Computed values

According to r2SCAN meta-GGA, intermetallic Zr₃Ti₂Al₃ (space group P6₃/mcm) has a maximum integrated spin magnetization within an atomic sphere of 0.59 Bohr magnetons.
At the r2SCAN meta-GGA level, MgScCrS4 (space group Imma) shows a maximum integrated spin magnetization within an atomic sphere of 2.79 Bohr magnetons and an energy by which the best altermagnetic configuration is favored over the best non-altermagnetic one of -26 meV per magnetic atom.
At the r2SCAN meta-GGA level, intermetallic Ti₄MnIr (space group P4/mmm) shows a maximum integrated spin magnetization within an atomic sphere of 1.85 Bohr magnetons.
At the r2SCAN meta-GGA level, intermetallic Mn₂Pd₉Zn (space group P4/mmm) shows a maximum integrated spin magnetization within an atomic sphere of 4.17 Bohr magnetons.
At the r2SCAN meta-GGA level, Ca₇RhN₆ (calcium rhodium nitride) (space group Ibam) shows a maximum integrated spin magnetization within an atomic sphere of 0.99 Bohr magnetons.
At the r2SCAN meta-GGA level, MnBaO₂Se (space group Cmcm) shows a maximum integrated spin magnetization within an atomic sphere of 2.55 Bohr magnetons.
At the r²SCAN+rVV10 level, MnIn2Se2S2 (space group R3m) shows a maximum integrated spin magnetization within an atomic sphere of 4.09 Bohr magnetons.
According to r²SCAN+U, Mg₁₄AlCrO₁₆ (magnesium aluminum chromium oxide) (space group Pmmm) has a maximum integrated spin magnetization within an atomic sphere of 3.55 Bohr magnetons.
According to r2SCAN meta-GGA, ZrMn₆Sn₄Ge₂ (zirconium manganese tin germanide) (space group P6/mmm) has a maximum integrated spin magnetization within an atomic sphere of 3.32 Bohr magnetons.
According to r²SCAN+U, MnCrNbO6 (space group P42nm) has a maximum integrated spin magnetization within an atomic sphere of 2.63 Bohr magnetons and an energy by which the best altermagnetic configuration is favored over the best non-altermagnetic one of -5.7 meV per magnetic atom.
According to r2SCAN meta-GGA, Na2AgF4 (space group P21/c) has a maximum integrated spin magnetization within an atomic sphere of 0.56 Bohr magnetons and an energy by which the best altermagnetic configuration is favored over the best non-altermagnetic one of -1.1 meV per magnetic atom.
At the r²SCAN+U level, Ag₄Cu₃F₁₀ (silver copper fluoride) (space group Immm) shows a maximum integrated spin magnetization within an atomic sphere of 0.80 Bohr magnetons.
At the r2SCAN meta-GGA level, Gd6IrO12 (space group R-3) shows a maximum integrated spin magnetization within an atomic sphere of 6.83 Bohr magnetons.
According to r2SCAN meta-GGA, NiPd6Al (space group Cmmm) has a maximum integrated spin magnetization within an atomic sphere of 1.20 Bohr magnetons.
According to r2SCAN meta-GGA, PaTiO4 (space group P2/c) has a maximum integrated spin magnetization within an atomic sphere of 0.46 Bohr magnetons.
At the r²SCAN+U level, ScNiTeO₆ (space group P4₂nm) shows a maximum integrated spin magnetization within an atomic sphere of 1.11 Bohr magnetons and an energy by which the best altermagnetic configuration is favored over the best non-altermagnetic one of -13 meV per magnetic atom.
At the r2SCAN meta-GGA level, intermetallic MnFe₆Al₅ (space group Cmmm) shows a maximum integrated spin magnetization within an atomic sphere of 3.16 Bohr magnetons.
According to r²SCAN+U, MgFe₂PdO₆ (magnesium iron palladium oxide) (space group R3) has a maximum integrated spin magnetization within an atomic sphere of 3.92 Bohr magnetons.
At the r2SCAN meta-GGA level, CrGd₆Si₂S₁₄ (space group P1) shows a maximum integrated spin magnetization within an atomic sphere of 6.97 Bohr magnetons.
At the r2SCAN meta-GGA level, intermetallic GdNiZn (space group P-62m) shows a maximum integrated spin magnetization within an atomic sphere of 7.09 Bohr magnetons.
At the r2SCAN meta-GGA level, Ba₈InGe₂ (barium indium germanide) (space group C2/m) shows a maximum integrated spin magnetization within an atomic sphere of 0.23 Bohr magnetons.
According to r²SCAN+U, Tl₂MnSnF₆ (thallium manganese tin fluoride) (space group R-3) has a maximum integrated spin magnetization within an atomic sphere of 4.25 Bohr magnetons.
According to r2SCAN meta-GGA, V₂Cr₂C₃ (vanadium chromium carbide) (space group C2/m) has a maximum integrated spin magnetization within an atomic sphere of 1.39 Bohr magnetons.
At the r²SCAN+rVV10 level, Rb₃LaCe₂Se₆ (rubidium lanthanum cerium selenide) (space group C2/m) shows a maximum integrated spin magnetization within an atomic sphere of 1.02 Bohr magnetons.
At the r²SCAN+U level, NiAu₂AlO₆ (nickel gold aluminum oxide) (space group C2/c) shows a maximum integrated spin magnetization within an atomic sphere of 0.99 Bohr magnetons.
At the r2SCAN meta-GGA level, intermetallic PuPb₂ (space group I4₁/amd) shows a maximum integrated spin magnetization within an atomic sphere of 5.33 Bohr magnetons and an energy by which the best altermagnetic configuration is favored over the best non-altermagnetic one of -26 meV per magnetic atom.
According to r2SCAN meta-GGA, intermetallic Sc₆FeRh₅ (space group Immm) has a maximum integrated spin magnetization within an atomic sphere of 1.07 Bohr magnetons.
According to r²SCAN+U, inverse spinel nickel cobalt oxide (space group Imma) has a maximum integrated spin magnetization within an atomic sphere of 1.63 Bohr magnetons.
At the r2SCAN meta-GGA level, BaLa₂FeS₅ (barium lanthanum iron sulfide) (space group I4/mcm) shows a maximum integrated spin magnetization within an atomic sphere of 3.24 Bohr magnetons.
At the r²SCAN+rVV10 level, RaFe₂Se₃ (radium iron selenide) (space group Pm) shows a maximum integrated spin magnetization within an atomic sphere of 3.19 Bohr magnetons and an energy by which the best altermagnetic configuration is favored over the best non-altermagnetic one of -136 meV per magnetic atom.
According to r2SCAN meta-GGA, intermetallic Rh₂CrSn (space group I4/mmm) has a maximum integrated spin magnetization within an atomic sphere of 3.11 Bohr magnetons.
According to r2SCAN meta-GGA, K₂Li₂PaS₄ (potassium lithium protactinium sulfide) (space group C2/m) has a maximum integrated spin magnetization within an atomic sphere of 0.93 Bohr magnetons.